First-principles data

Formula	System	Functional	Remark	Initial-state oxygen 1s core-electron binding energy minus its mean value in the film without defects [eV]	Initial-state O 1s core-level binding energy shift relative to the same atom in the defect-free structure [eV]
non-crystalline InGaZnO4 formed by cooling at 3 kelvin per picosecond	O atom (bonded to 1 Ga and 3 Zn; 3.39 Å from the defect) at interstitial H (charge -1; as H on metal; nearest metals Zn at 1.6 Å, Zn at 1.7 Å, Ga at 2.7 Å, In at 2.9 Å and In at 3.3 Å)	DFT-r2SCAN	not checked against measurements; a learned potential made the glass; usually not the lowest form at this charge; without the cell's charged background, about 0.2 eV higher per unit of positive charge; with the core hole its sign may differ	0.23	0.02